Task: estimate the HSE06@PBE result for the (10-10) surface of Cd3MgZn2O6 (space group P31m) (5.1 Å slab).
Answer: E_vac − E_CBM 4.32 eV

Task: estimate the PET-OMat-S (machine-learned potential) result for a neutral Ge vacancy in GeSi3 (space group Pmn21) (32-atom supercell at +1.5% equibiaxial strain parallel to (001), Si-rich growth conditions).
Answer: E_form 3.69 eV

Task: estimate the DFT-PBEsol result for Nb2CP (space group P63/mmc).
Answer: DOS near E_F (about ±0.2 eV) 0.321 states/eV per atom

Task: estimate the DFT-PBE result for a neutral Ga antisite on the Al site (site 1 of 2) in GaAlP2 (space group R3m) (32-atom supercell under -2.4% (0001) biaxial strain ({111} of the parent cubic lattice), pure-element chemical potentials) (remark: doubtful: it includes the strain energy of another functional's geometry).
Answer: E_form 0.49 eV

Q: What does DFT-PBE give for a Cd dopant on a Tl site in MgTlH3 (space group Pm-3m) (substituted fraction x = 1/8) (remark: doubtful)?
A: The net magnetic moment of the simulation cell (spin only) is 0.407 Bohr magnetons and the largest local magnetic moment (spin contribution) is 0.111 Bohr magnetons.

Q: What does DFT-PBEsol give for MgZnSnGeO6 (space group R3)?
A: The θ_D from elastic constants is 502.7 K.

Q: What does DFT-HSE06 give for the (110) surface of NaCl-type BaTe (14.7 Å slab)?
A: The computed VBM–CBM gap is 2.03 eV.

Q: What does DFT-PBEsol give for VMnB2 (space group Amm2)?
A: The compression modulus is 278 GPa.

Task: estimate the DFT-PBEsol result for the (001) surface of FeCo2 (space group I4/mmm) (21.3 Å slab).
Answer: average nearest-neighbour interatomic distance 2.437 angstrom, slab thickness between the outermost nuclei 19.41 angstrom and smallest interatomic separation 2.409 angstrom

Task: estimate the HSE06@PBE result for the (001) surface of HfZrO4 (space group P21/c) (10.8 Å slab).
Answer: ionization energy 7.73 eV

Q: What does DFT-PBEsol give for the (001) surface of AgTaS3 (space group Pnma) (18.4 Å film)?
A: The computed smallest valence-to-conduction band gap at the same k-point is 0.393 eV.

Task: estimate the DFT (LDA) result for In3AlGa2P5As (space group P1).
Answer: CBM effective mass 0.07 mₑ

Task: estimate the DFT-PBE result for the (010) surface of Ge2BiSbTe5 (space group Cm) (6.1 Å slab).
Answer: E_vac − E_CBM 3.58 eV

Task: estimate the DFT-r2SCAN result for Y3BiCl12 (space group Im-3m).
Answer: CBM effective mass 0.52 mₑ

Experiment gives SnS2 (CdI2 type (C6), P-3m1) a smallest direct gap of 2.88 eV (direct transition, optical absorption).
Q: What does DFT-PBEsol give for SnS2 (space group Fd-3m)?
A: The computed smallest valence-to-conduction band gap at the same k-point is 1.166 eV.

Task: estimate the DFT (LDA) result for a (0001) slab of Pb (with a thickness of about 15 Å).
Answer: DOS near E_F (about ±0.2 eV) 0.663 states/eV per atom

Task: estimate the DFT-r2SCAN result for Si11C (space group Cm).
Answer: DOS near E_F (about ±0.4 eV) 0.056 states/eV per atom

Q: What does DFT (LDA) give for the (100) surface of TiCoNiSi6 (space group I4mm) (7.2 Å slab)?
A: The DOS near E_F (about ±0.2 eV) is 0.425 states/eV per atom.

Task: estimate the DFT-PBE result for a Mg dopant on a Bi site in anti-Th3P4-type La4Bi3 (dopant: Mg, 16.7%).
Answer: DOS near E_F (about ±0.4 eV) 1.103 states/eV per atom

Q: What does DFT-PBE give for TiZrSi2O8 (space group I-4)?
A: The a-axis length is 4.683 angstrom, the lattice constant c is 10.51 angstrom, the calculated density is 4.660 g/cm^3, the average nearest-neighbour interatomic distance is 1.734 angstrom and the average bond length from Ti to its 8 closest atoms is 2.142 angstrom.

Task: estimate the HSE06@PBE result for a (010) slab of Ga2Se3 (with a thickness of about 12 Å).
Answer: ionization energy 5.92 eV

Task: estimate the PBE+D2 result for the (10-10) surface of w-BN (11.1 Å slab).
Answer: ionization energy 6.42 eV

Q: What does GFN1-xTB (tight binding) give for B4P3N (space group P-43m)?
A: The atomic volume is 10.3 Å3/atom.

Task: estimate the DFT-PBEsol result for the (11-20) surface of La2YLuO6 (space group P3m1) (5.6 Å slab).
Answer: specific surface energy 1.27 J/m^2